Simulation summary

Q: What does DFT-r2SCAN give for Ir (fcc) sigma-9 (114)[1-10] symmetric tilt boundary containing Al (Ir-site substitution at the loosest site, GB area per solute 1.25 nm²) (remark: this method missed its lab check)?
A: The segregation energy relative to a substitutional site in bulk Ir (negative = favorable segregation) is -0.26 eV.